First-principles data

Formula, Space group, System, Method, Remark, Result
AlCuTa2, I4/mmm, -, DFT (PBEsol), -, ΔE_f -0.1 eV per atom
Rb2PdO2, Cmc21, -, HSE06 hybrid DFT, -, calculated VBM–CBM gap 3.1 eV
ZnCoSr2O2Se2, P3m1, -, r2SCAN+rVV10, not the ground state, directionally averaged hole effective mass (harmonic mean) 0.503 m_0; highest spin moment of any atom 2.330 μ_B
ordered MgZn0.5Cd0.5PtO4, Imm2, uniaxial strain ∥ [010]: -1%, HSE06 hybrid DFT, -, calculated VBM–CBM gap 2.7 eV
ZrSnICl5, P1, -, r2SCAN meta-GGA, -, static dielectric constant 15
TlCaO6I, P312, -, r2SCAN meta-GGA, -, lattice constant a 5.474 Å; c lattice constant 4.896 Å; ρ_calc 6.107 g/cm3; mean nearest-neighbour distance 1.988 Å
MoSr2O5, C2, 6 GPa, DD-PBE0, -, calculated smallest direct gap 5.798 eV
PdCuSr2Ba2O4Se2, I-4m2, -, MACE-MPA-0 (machine-learned potential), -, Θ_D (elastic) 258.9 K
Co3HfB, Pm-3m, -, N12-SX, -, calculated VBM–CBM gap 0.0 eV
Al2SbBi, P-4m2, -, PET-OMAD-S (machine-learned potential), -, V/N 30 Å3/atom
ordered Ge0.25Si0.75, P3m1, -2.4% equibiaxial strain in (0001), ωB97X, -, calculated smallest direct gap 6.120 eV
Sc2IrAg, Fm-3m, on the lattice of Sc2IrCu, LAK, -, calculated VBM–CBM gap 0.0 eV
Ag2SiSTe2, Cmc2_1, -, HSE06 hybrid DFT, -, calculated VBM–CBM gap 1.3 eV
Hf3N2, R3m, -, r2SCAN meta-GGA, -, V/N 14 Å3/atom
ordered CoNiGe0.5Si0.5, P4mm, -, DFT (PBEsol), -, lattice constant a 3.387 Å; c lattice constant 5.923 Å; ρ_calc 8.212 g/cm3; mean nearest-neighbour distance 2.255 Å
CuNiZr4, Cmmm, -, MACE-MPA-0 (machine-learned potential), without LO-TO splitting, top zone-centre optical mode 196 cm^-1
ZnSnSe2, P6_3mc, -, sX-LDA, -, calculated smallest direct gap 0.906 eV; directionally averaged hole effective mass (harmonic mean) 0.352 m_0
SrEuAu2P2, Imm2, -, PET-OMat-S (machine-learned potential), -, V/N 23 Å3/atom
TcBa2H7, Cm, -, HSE06 hybrid DFT, -, calculated smallest direct gap 2.849 eV; directionally averaged hole effective mass (harmonic mean) 4.289 m_0; Hill-averaged shear modulus G_H 14.56 GPa; VRH Young's modulus 38.75 GPa; Poisson's ratio (Voigt–Reuss–Hill average) 0.331; longitudinal sound speed in the polycrystalline material 3.598 km s⁻¹
Mo3Hf, P4/mmm, -, HSE06 hybrid DFT, -, density of states within about 0.2 eV of the Fermi energy 0.597 states/eV per atom; mean Fermi speed 7.105 10⁵ m/s; Hill-averaged shear modulus G_H 64.34 GPa; VRH Young's modulus 176.3 GPa; stiffness matrix element C11 311.7 GPa; stiffness matrix element C12 224.8 GPa
ordered YSi0.75Ge0.25, Cm, -, rev-vdW-DF2, doubtful: it includes the strain energy of another functional's geometry, formation energy referenced to the Cmcm phases of YSi and YGe 5.556 meV/atom
V3NbSc4Si4, I-42m, -, DFT (PBEsol), -, density of states within about 0.4 eV of the Fermi energy 0.828 states/eV per atom; spin polarization around the Fermi energy 0.16 %; highest spin moment of any atom 0.135 μ_B
HgTl2SiSe4, I-42m, -1.5% equibiaxial strain in (100), TPSS, -, calculated smallest direct gap 0.966 eV
K2SCl4, I4/mmm, -, r2SCAN meta-GGA, -, average electron effective mass 0.84 m_0